{"formula": "clean α-Al2O3(0001) slab", "case": "surface Al atom (bonded to 3 O, and to C of the adsorbate; 0.7 Å above the adsorbate-free surface's top heavy atom) beside reacted SiMe3(OH) (split into C2H7OSi (on Al and O) and CH3 (on Al)), θ = 0.73 nm⁻²", "xc": "PBEsol ΔSCF on r²SCAN+rVV10 geometries", "remark": "its lab check passed, but had no case like this; other products may be lower", "core-level Al 2p3/2 binding-energy shift (relative to the substrate's own line) [eV]": -0.55}